Formula  Space group  Method  Formation enthalpy [eV atom⁻¹]
Mo2P3  P-6m2  MACE-MPA-0 (machine-learned potential)  -0.51